Computed values

We ran transition-state theory on rev-vdW-DF2//r²SCAN+rVV10 on the reaction Hf(MeCp)2Me(OMe) → Hf(MeCp)2(OMe)* + Me* (Hf(MeCp)2Me(OMe) = methoxo(methyl)bis(methylcyclopentadienyl)hafnium) at a full inhibitor layer of (dimethylamino)trimethylsilane (bound by SiMe3(NMe2) → SiC5H14N* + ½ H2; 2.0 per nm²), less one molecule per cell, on clean tungsten (110) surface (1.48 nm² supercell, gas pressure 10 Pa) (remark: not checked against measurements; from a constrained structure, not a true saddle; the product can fall back, so it assumes a further step that takes 1 s; with estimated vibrations) and found that its lg(r_net / s⁻¹) per site, competing pathways excluded, T = 150 °C is 1.3, its lg(r_net / s⁻¹) per site, competing pathways excluded, T = 250 °C is 0.1 and its lg(r_net / s⁻¹) per site, competing pathways excluded, T = 350 °C is -2.6.
When the reaction hexyne → C6H9* + H* (by C-H scission; hexyne = 3-hexyne) on clean cobalt (0001) surface (0.84 nm² supercell, gas pressure 10 Pa) is calculated with transition-state theory on r²SCAN+rVV10 (remark: this method missed its lab check on sticking probabilities; assumes that the H is carried off), the lg(r_net / s⁻¹) per site, competing pathways excluded, T = 150 °C is 4.5, the lg(r_net / s⁻¹) per site, competing pathways excluded, T = 250 °C is 4.4, the lg(r_net / s⁻¹) per site, competing pathways excluded, T = 350 °C is 4.4 and the lg(r_net / s⁻¹) per site, competing pathways excluded, T = 450 °C is 4.3.
When the reaction Ta(NMe2)5 → C10H29N5Ta* + H* (by C-H scission; Ta(NMe2)5 = pentakis(dimethylamido)tantalum) at a full inhibitor layer of aniline (bound by aniline → C6H6N* + ½ H2; 1.9 per nm²), less one molecule per cell, on clean ruthenium (0001) surface (1.57 nm² supercell, gas pressure 10 Pa) is calculated with transition-state theory on rev-vdW-DF2//r²SCAN+rVV10 (remark: not checked against measurements; assumes that the H is carried off; with estimated vibrations), the lg(r_net / s⁻¹) per site, competing pathways excluded, T = 150 °C is 2.6, the lg(r_net / s⁻¹) per site, competing pathways excluded, T = 250 °C is 0.9 and the lg(r_net / s⁻¹) per site, competing pathways excluded, T = 350 °C is -0.2.
When the reaction [C2H6N]* + Mo(C6H6)2 → [C2H6N]Mo(C6H6)* + C6H6 at a full inhibitor layer of bis(dimethylamino)dimethylsilane (bound by SiMe2(NMe2)2 → SiC4H12N* + C2H6N*; 1.1 per nm²), less one molecule per cell, on bare TiN(100) slab (1.78 nm² supercell, gas pressure 10 Pa) is calculated with transition-state theory on rev-vdW-DF2//r²SCAN+rVV10 (remark: not checked against measurements; a structure isn't fully relaxed; from a constrained structure, not a true saddle; its electronic state is in doubt; with estimated vibrations), the lg(r_net / s⁻¹) per site, competing pathways excluded, T = 150 °C is -18.3, the lg(r_net / s⁻¹) per site, competing pathways excluded, T = 250 °C is -14.8 and the lg(r_net / s⁻¹) per site, competing pathways excluded, T = 350 °C is -12.4.
When the reaction [C2H5O]* + Ru(EtCp)2 → EtCp* + [C2H5O]Ru(EtCp) (Ru(EtCp)2 = bis(ethylcyclopentadienyl)ruthenium) at a full inhibitor layer of ethanol (bound by EtOH + OH* → C2H5O* + H2O; 5.9 per nm²), less one molecule per cell, on amorphous HfO2 with 6.7 OH/nm² (1.19 nm² supercell, gas pressure 10 Pa) is calculated with transition-state theory on optB88-vdW//r²SCAN+rVV10 (remark: not checked against measurements; from a constrained structure, not a true saddle; one patch of a glass that a learned potential made; the final products' energy is unknown; with estimated vibrations), the lg(r_net / s⁻¹) per site, competing pathways excluded, T = 150 °C is -54.3, the lg(r_net / s⁻¹) per site, competing pathways excluded, T = 250 °C is -44.3 and the lg(r_net / s⁻¹) per site, competing pathways excluded, T = 350 °C is -37.4.
When the reaction [C4H9S]* + Mo(C6H6)2 → [C4H9S]Mo(C6H6)* + C6H6 at a full inhibitor layer of butanethiol (bound by BuSH → C4H9S* + ½ H2; 5.9 per nm²), less one molecule per cell, on bare Mo(110) (1.54 nm² cell, gas at 10 Pa) is calculated with transition-state theory on optB88-vdW//r²SCAN+rVV10 (remark: not checked against measurements; a structure isn't fully relaxed; from a constrained structure, not a true saddle; its electronic state is in doubt; the final products' energy is unknown; with estimated vibrations), the lg(r_net / s⁻¹) per site, competing pathways excluded, T = 150 °C is -53.5, the lg(r_net / s⁻¹) per site, competing pathways excluded, T = 250 °C is -43.5 and the lg(r_net / s⁻¹) per site, competing pathways excluded, T = 350 °C is -36.6.
When the reaction [C4H9O3P]H* + Ru(EtCp)2 → [C4H9O3P]Ru(EtCp)* + EtCpH (Ru(EtCp)2 = bis(ethylcyclopentadienyl)ruthenium) at a full inhibitor layer of butylphosphonic acid (bound by BuPO3H2 + OH* → PC4H10O3* + H2O; 3.4 per nm²) on amorphous SiO2 with 4.1 OH/nm² (1.45 nm² supercell, gas pressure 10 Pa) is calculated with transition-state theory on ωB97M-V//r²SCAN+rVV10 (remark: not checked against measurements; an upper limit; assumes that the by-product leaves freely; from a constrained structure, not a true saddle; one patch of a glass that a learned potential made; the final products' energy is unknown; the slab has a lower form; with estimated vibrations), the lg(r_net / s⁻¹) per site, competing pathways excluded, T = 150 °C is -30.1, the lg(r_net / s⁻¹) per site, competing pathways excluded, T = 250 °C is -25.0 and the lg(r_net / s⁻¹) per site, competing pathways excluded, T = 350 °C is -21.5.
We ran transition-state theory on r²SCAN+rVV10 on the reaction [C6H5O]* + MoO2Cl2 → Cl* + [C6H5O]MoO2Cl at a full inhibitor layer of phenol (bound by phenol → C6H5O* + H*; 1.7 per nm²) on amorphous Si3N4 surface with 4.3 NH2 nm⁻² and 4.3 NH nm⁻² (1.16 nm² supercell, gas pressure 10 Pa) (remark: not checked against measurements; its edge-sharing tetrahedra may be unusually reactive; one patch of a glass that a learned potential made; the slab has a lower form; with estimated vibrations) and found that its lg(r_net / s⁻¹) per site, competing pathways excluded, T = 250 °C is -7.2, its lg(r_net / s⁻¹) per site, competing pathways excluded, T = 400 °C is -5.5 and its lg(r_net / s⁻¹) per site, competing pathways excluded, T = 550 °C is -4.5.
We ran transition-state theory on HSE06-D3(BJ)//r²SCAN+rVV10 on the reaction O-H* + MoO2Cl2 → O-MoO2Cl* + HCl at a full inhibitor layer of bis(dimethylamino)dimethylsilane (bound by SiMe2(NMe2)2 + H* → SiC4H12N* + C2H7N; 2.0 per nm²) on amorphous TiO2 with 4.1 OH per nm² (1.46 nm² cell, gas at 10 Pa) (remark: not checked against measurements; one patch of a glass that a learned potential made; with estimated vibrations) and found that its lg(r_net / s⁻¹) per site, competing pathways excluded, T = 250 °C is 0.6, its lg(r_net / s⁻¹) per site, competing pathways excluded, T = 400 °C is 0.5 and its lg(r_net / s⁻¹) per site, competing pathways excluded, T = 550 °C is 0.4.
We ran transition-state theory on r²SCAN+rVV10 on the reaction Hf(NMe2)4 → Hf(NMe2)3* + NMe2* (Hf(NMe2)4 = tetrakis(dimethylamido)hafnium) at a full inhibitor layer of iodoethane (bound by EtI → C2H5* + I*; 2.7 per nm²) on clean copper (111) surface (1.48 nm² supercell, gas pressure 10 Pa) (remark: not checked against measurements; an unconfirmed saddle; the inhibitors move aside, over an unknown barrier; the product can fall back, so it assumes a further step that takes 1 s; with estimated vibrations) and found that its lg(r_net / s⁻¹) per site, competing pathways excluded, T = 150 °C is -21.0, its lg(r_net / s⁻¹) per site, competing pathways excluded, T = 250 °C is -20.5 and its lg(r_net / s⁻¹) per site, competing pathways excluded, T = 350 °C is -20.2.
When the reaction Ru(PhEt)(Et-chd·H)* + H2 → RuH(PhEt)* + Et-chd·H2 on Cu2O(100) with 5.6 bridging OH per nm² (a model of copper's native oxide), carrying the product of O-H* + Ru(PhEt)(Et-chd) → O-Ru(PhEt)(Et-chd·H)* (1.43 nm² supercell, gas pressure 10 Pa) is calculated with transition-state theory on HSE06-D3(BJ)//r²SCAN+rVV10 (remark: not checked against measurements; a lower path may exist; a spin crossing wasn't calculated; an unconfirmed saddle; its electronic state is in doubt; the path was followed in a higher electronic state; the saddle may be that of another motion; with estimated vibrations), the lg(r_net / s⁻¹) per site, competing pathways excluded, T = 150 °C is -7.3, the lg(r_net / s⁻¹) per site, competing pathways excluded, T = 250 °C is -5.2, the lg(r_net / s⁻¹) per site, competing pathways excluded, T = 350 °C is -3.7 and the lg(r_net / s⁻¹) per site, competing pathways excluded, T = 450 °C is -2.6.
When the reaction O-H* + Ru(EtCp)2 → O-Ru(EtCp)* + EtCpH (Ru(EtCp)2 = bis(ethylcyclopentadienyl)ruthenium) at a full inhibitor layer of butanal (bound by butanal + H* → C4H9O*; 3.0 per nm²), less one molecule per cell, on hydroxylated monoclinic ZrO2(-111), with 4.5 bridging OH per nm² (1.33 nm² cell, gas at 10 Pa) is calculated with transition-state theory on rev-vdW-DF2//r²SCAN+rVV10 (remark: not checked against measurements; an unconfirmed saddle; the separated products may be too high; with estimated vibrations), the lg(r_net / s⁻¹) per site, competing pathways excluded, T = 150 °C is -19.2, the lg(r_net / s⁻¹) per site, competing pathways excluded, T = 250 °C is -15.8 and the lg(r_net / s⁻¹) per site, competing pathways excluded, T = 350 °C is -13.5.
When the reaction O-H* + MoCl5 → O-MoCl4* + HCl at a full inhibitor layer of phenol (bound by phenol + OH* → C6H5O* + H2O; 3.6 per nm²), less one molecule per cell, on amorphous Al2O3 with 7.2 OH/nm² (1.11 nm² supercell, gas pressure 10 Pa) is calculated with transition-state theory on rev-vdW-DF2//r²SCAN+rVV10 (remark: not checked against measurements; one patch of a glass that a learned potential made; the slab has a lower form; with estimated vibrations), the lg(r_net / s⁻¹) per site, competing pathways excluded, T = 250 °C is 1.5, the lg(r_net / s⁻¹) per site, competing pathways excluded, T = 400 °C is 1.1 and the lg(r_net / s⁻¹) per site, competing pathways excluded, T = 550 °C is 0.8.
When the reaction O-H* + HfI4 → O-HfI3* + HI on amorphous MoO3 with 4.1 OH/nm² (model of the native oxide on Mo) (1.46 nm² supercell, gas pressure 10 Pa) is calculated with transition-state theory on rev-vdW-DF2//r²SCAN+rVV10 (remark: this method missed its lab check on sticking probabilities; a structure isn't fully relaxed; includes a rearrangement of the surface; one patch of a glass that a learned potential made), the lg(r_net / s⁻¹) per site, competing pathways excluded, T = 150 °C is 4.0, the lg(r_net / s⁻¹) per site, competing pathways excluded, T = 250 °C is 3.9, the lg(r_net / s⁻¹) per site, competing pathways excluded, T = 350 °C is 3.8 and the lg(r_net / s⁻¹) per site, competing pathways excluded, T = 450 °C is 3.5.
When the reaction Ru(tmm)(CO)3 → Ru(tmm)(CO)2* + CO (Ru(tmm)(CO)3 = tricarbonyl(trimethylenemethane)ruthenium) at a full inhibitor layer of (dimethylamino)trimethylsilane (bound by SiMe3(NMe2) + H* → SiC3H9* + C2H7N; 2.5 per nm²) on OH-terminated disordered RuO2 layer on Ru(0001) at 3.8 OH/nm², modelling native ruthenium oxide (1.57 nm² supercell, gas pressure 10 Pa) is calculated with transition-state theory on optB88-vdW//r²SCAN+rVV10 (remark: not checked against measurements; a surface atom is drawn up, over an unknown barrier; from a constrained structure, not a true saddle; its electronic state is in doubt; one patch of a glass that a learned potential made; the true top may be higher; with estimated vibrations), the lg(r_net / s⁻¹) per site, competing pathways excluded, T = 150 °C is -18.7, the lg(r_net / s⁻¹) per site, competing pathways excluded, T = 250 °C is -15.4 and the lg(r_net / s⁻¹) per site, competing pathways excluded, T = 350 °C is -13.1.